DFT results

According to r2SCAN+rVV10, the NbAs2(001)/rhombohedral BaTiO3(11-20) interface (remark: this method failed a lab check: work of separation) has an interfacial work of separation of 1.67 J m⁻².